crystal & symmetry & theory & calculated band-gap energy [eV] \\
\hline
SrCoNb₂N₄ & Cmcm & HSE06 hybrid DFT & 0.00 \\